Calculated properties

Within r2SCAN+rVV10 with HSE06 band edges, Pm-3m Ba3SnO(100) on Pnma Sb2Se3(100) (remark: this method failed a lab check: a barrier's change between two metals on one substrate) is found to have an n-type Schottky barrier height of 0.07 eV and a p-type Schottky barrier height of 1.27 eV.